We ran WC on Ge4SiC in P3m1, #156 (external pressure of 10 GPa) and found that its density of states within about 0.2 eV of the Fermi energy is 0.172 states/eV per atom.